{"formula": "tetragonal Sc2AuZn", "sg": "P4/mmm", "case": "197Au Mössbauer effect", "xc": "r2SCAN", "quadrupole splitting (QS) at the Au site [mm/s]": 1.37, "electric field gradient Vzz at Au [×10²¹ V/m²]": 12.9, "ηQ(Au)": 0.00}
{"formula": "rhombohedral Ba2Au6ZnGa", "sg": "R-3m", "case": "197Au Mössbauer effect", "xc": "r2SCAN", "quadrupole splitting (QS) at the Au site [mm/s]": -2.52, "electric field gradient Vzz at Au [×10²¹ V/m²]": -23.2, "ηQ(Au)": 0.39}
{"formula": "trigonal ordered Ba0.5Sr0.5AuAs", "sg": "P-3m1", "case": "197Au Mössbauer effect", "xc": "r2SCAN+rVV10", "quadrupole splitting (QS) at the Au site [mm/s]": 4.97, "electric field gradient Vzz at Au [×10²¹ V/m²]": 46.9, "ηQ(Au)": 0.00}
{"formula": "monoclinic TiPd4Au2", "sg": "C2/m", "case": "197Au Mössbauer effect", "xc": "r2SCAN", "quadrupole splitting (QS) at the Au site [mm/s]": 0.71, "electric field gradient Vzz at Au [×10²¹ V/m²]": 6.55, "ηQ(Au)": 0.34}
{"formula": "monoclinic RbAu(SeO4)2", "sg": "C2/m", "case": "197Au Mössbauer effect", "xc": "r2SCAN", "quadrupole splitting (QS) at the Au site [mm/s]": -0.57, "electric field gradient Vzz at Au [×10²¹ V/m²]": -5.32, "ηQ(Au)": 0.25}
{"formula": "tetragonal FePdAu2", "sg": "P4/mmm", "case": "197Au Mössbauer effect", "xc": "r2SCAN", "quadrupole splitting (QS) at the Au site [mm/s]": -0.07, "electric field gradient Vzz at Au [×10²¹ V/m²]": -0.63, "ηQ(Au)": 0.00}
{"formula": "tetragonal LaIr2In7", "sg": "I4/mmm", "case": "193Ir Mössbauer effect", "xc": "r2SCAN", "quadrupole splitting (QS) at the Ir site [mm/s]": -0.65, "electric field gradient Vzz at Ir [×10²¹ V/m²]": -4.18, "ηQ(Ir)": 0.00}
{"formula": "rhombohedral PdPtAgAu", "sg": "R3m", "case": "197Au Mössbauer effect", "xc": "r2SCAN", "quadrupole splitting (QS) at the Au site [mm/s]": 0.64, "electric field gradient Vzz at Au [×10²¹ V/m²]": 6.07, "ηQ(Au)": 0.00}
{"formula": "YRhIrB2", "sg": "I-4m2", "case": "193Ir Mössbauer spectrum", "xc": "r2SCAN", "quadrupole splitting (QS) at the Ir site [mm/s]": 3.16, "electric field gradient Vzz at Ir [×10²¹ V/m²]": 20.5, "ηQ(Ir)": 0.00}
{"formula": "orthorhombic Rb4AuOI", "sg": "Cmcm", "case": "197Au Mössbauer effect", "xc": "r2SCAN+rVV10", "quadrupole splitting (QS) at the Au site [mm/s]": -0.12, "electric field gradient Vzz at Au [×10²¹ V/m²]": -1.05, "ηQ(Au)": 0.87}
{"formula": "orthorhombic AgIrF7", "sg": "Pnma", "case": "193Ir Mössbauer effect", "xc": "r2SCAN", "quadrupole splitting (QS) at the Ir site [mm/s]": 4.20, "electric field gradient Vzz at Ir [×10²¹ V/m²]": 27.2, "ηQ(Ir)": 0.02}
{"formula": "Ca4Ir", "sg": "I41/amd", "case": "193Ir Mössbauer spectrum", "xc": "r2SCAN", "quadrupole splitting (QS) at the Ir site [mm/s]": -1.70, "electric field gradient Vzz at Ir [×10²¹ V/m²]": -11.0, "ηQ(Ir)": 0.00}